First-principles data

1. MgLa2Te4 (R-3m, #166): optPBE-vdW electron effective mass 0.62 m₀
2. Ba2LaTaO6 (P21/c), +6.75% shear strain between [001] and [010]: PBEsol electron effective mass 0.81 m₀
3. AgAuGa2Se4 (I-4, #82): r²SCAN (remark: doubtful: the gap is so narrow that the bands may be inverted) electron effective mass 0.04 m₀
4. Sn2Zn4SSe5 (Cm, #8): r²SCAN electron effective mass 1.02 m₀
5. B3 BeS, +1.5% (111) biaxial strain, out-of-plane dimension fixed: PBEsol electron effective mass 0.36 m₀
6. CaBi2S4 (R-3m, #166): MS1 electron effective mass 0.32 m₀
7. BaCaHf2O6 (Pmm2, #25): r²SCAN electron effective mass 0.62 m₀
8. LuAlH6 (R-3m, #166), P = 4 GPa: r²SCAN electron effective mass 0.29 m₀